DFT results

Crystal & Symmetry & Case & Method & Remark & Result \\
\hline
Fe3Co3Ni2 & Fmmm & - & DFT (PBEsol) & - & energy of formation -0.01 eV per atom \\
RuRh4Ni5 & P3m1, No. 156 & - & r2SCAN meta-GGA & - & net moment 0.55 μB per atom \\
La6IrO12 & R-3 & +2% biaxial strain in the (0001) plane & DFT (PBEsol) & - & onset of strong absorption (10 per μm) 1.440 eV; reflectance at 589 nm 19.38 %; refractive index at 589 nm 1.966; extinction coefficient at 589 nm 0.979; refractive index at 193 nm 2.492; extinction coefficient at 193 nm 0.997 \\
P4Te3S3 & Cm, No. 8 & - & DFT-LDA & doubtful: it includes the strain energy of another functional's geometry & energy of formation -0.04 eV per atom \\